formula  space group  case  theory  remark  substitutional energy [eV]
Zr5Si3  Fmmm, #69  Al_Si (9-fold site), substituted fraction x = 1/12  r2SCAN+D3(BJ)-ATM+SOC  -  1.5
orthorhombic ordered Cd0.5Hg0.25Zn0.25Te  No. 38  boron incorporated on the zinc sublattice, 1/4 substitution  r2SCAN meta-GGA  doubtful  3.5
InGa2As3  P1, #1  Pb_In, substituted fraction x = 1/6  MS-B86bl  doubtful: it includes the strain energy of another functional's geometry  1.1
Pd3In7  Im-3m  Sb substituting for Pd, 1 in 12  DFT (PBEsol)  doubtful  2.5
MgScPtAu  F-43m, #216  Cd_Au, substituted fraction x = 1/16  HSE06 hybrid DFT  -  0.9
Hf3TiS4Se4  P-3m1, #164  Cl_S (site 2 of 2), substituted fraction x = 1/12  r2SCAN+D3(BJ)  -  0.0
Y2GeMoO8  I-4, #82  Si_Ge, substituted fraction x = 1/4  r2SCAN meta-GGA  -  -3.2
TaNbCAs  P-6m2, #187  Ga_As (next to 6 Nb), substituted fraction x = 1/8  DFT (PBEsol)  -  0.6
TiAg4  C2/m  Sc substituting for Ti, 1 in 6  DFT (PBEsol)  -  -1.3
Ca2Al2O5  Ima2, #46  Ta_Ca, substituted fraction x = 1/8  DFT (PBEsol)  -  6.2
ε-InSe  -  Bi_Se (site 1 of 2), substituted fraction x = 1/16  r2SCAN+D3(BJ)  -  2.3
Ta2MoSi2C5  P3m1  Ga substituting for Si (site 1 of 2), 1 in 8  PET-OMAD-S (machine-learned potential)  -  0.9